compound & symmetry & case & theory & remark & γ$_{surf}$ [J/m^2] \\
\hline
Sc5InN6 & C2/m & (100) surface, 14.3 Å film & PET-OMat-S (machine-learned potential) & - & 2.56 \\
cubic gallium antimonide(110) & - & 8.6-Å-thick slab & PBE+D3(BJ) & doubtful: it includes the strain energy of another functional's geometry & 0.67 \\
monoclinic ordered Ta$_{0.25}$Nb$_{0.75}$As$_{0.25}$P$_{0.75}$(010) & Cm & 6.7-Å-thick slab & DFT-PBEsol & - & 2.81 \\
ZnSnAs2 & P3m1 & (11-20) surface, 6.3 Å film & DFT (LDA) & - & 0.68 \\